{"compound": "ordered Hf0.625Zr0.375N", "space_group": "#10", "system": "under biaxial strain of -2.25% in the (001) plane", "method": "LAK", "N(E) within ~0.4 eV of E_F [states/eV per atom]": 0.269}